Simulation summary

Formula	Method	Remark	Thermodynamic threshold energy at 0 K [eV]
gas-phase dissociative ionization e⁻ + SiH2(OSiMe3) → SiH2⁺ + OSiMe3 + 2 e⁻	r²SCAN-D4//ωB97X-D3(BJ)	not checked against measurements	13.51
the gas-phase dissociative ionization e⁻ + Nb(SH)2 → Nb(SH) + SH⁺ + 2 e⁻	PBE0-D3(BJ)//ωB97X-D3(BJ)	not checked against measurements	13.99
the gas-phase dissociative ionization e⁻ + Fe(CO)2(NO)2 → Fe(CO)(NO)2⁺ + CO + 2 e⁻	r²SCAN-D4//ωB97X-D3(BJ)	not checked against measurements	9.54
dissociative electron attachment to gas-phase GaFI$_{2}$ yielding F⁻ and GaI$_{2}$	PBE0-D3(BJ)//ωB97X-D3(BJ)	not checked against measurements	1.64